DFT results

Ge2Pd (space group Pnnm, orthorhombic)
functional: r²SCAN
Ge NQCC (absolute value): 47.2 MHz
Ge NQR frequency ν_NQR (highest line): 7.61 MHz

Al2Au2Sr (space group I4/mmm, tetragonal)
functional: r²SCAN
Al NQCC (absolute value): 2.05 MHz
Al NQR frequency ν_NQR (highest line): 0.616 MHz

FeMoV2 (space group P4/mmm, tetragonal)
functional: r²SCAN
Mo NQCC (absolute value): 3.08 MHz
Mo NQR frequency ν_NQR (highest line): 0.925 MHz
principal EFG component Vzz at the Fe site: 2.24 ×10²¹ V/m²
electric field gradient asymmetry η at the iron nucleus: 0.00

ordered YSb0.2As0.8 (space group I4/m, tetragonal)
functional: r2SCAN+rVV10
As NQCC (absolute value): 10.7 MHz
As NQR frequency ν_NQR (highest line): 5.40 MHz

ZrNbAl2 (space group P4/mmm)
functional: r²SCAN
Nb NQCC (absolute value): 38.3 MHz
Nb NQR frequency ν_NQR (highest line): 6.38 MHz
principal EFG component Vzz at the Al site: -2.77 ×10²¹ V/m²
electric field gradient asymmetry η at the aluminum nucleus: 0.08
Al NQCC (absolute value): 9.82 MHz
Al NQR frequency ν_NQR (highest line): 2.94 MHz

GeIn3La2Pt4 (space group P-4m2, tetragonal)
functional: r²SCAN
Ge NQCC (absolute value): 15.2 MHz
Ge NQR frequency ν_NQR (highest line): 2.53 MHz

As2TiZr2 (space group P4/mbm, tetragonal)
functional: r²SCAN
Ti NQCC (absolute value): 18.8 MHz
Ti NQR frequency ν_NQR (highest line): 4.03 MHz
principal EFG component Vzz at the As site: 4.47 ×10²¹ V/m²
electric field gradient asymmetry η at the arsenic nucleus: 0.53
As NQCC (absolute value): 33.6 MHz
As NQR frequency ν_NQR (highest line): 17.6 MHz

ClH2IO2Sr2 (space group P3m1, trigonal)
functional: r²SCAN
Cl NQCC (absolute value): 1.97 MHz
Cl NQR frequency ν_NQR (highest line): 0.984 MHz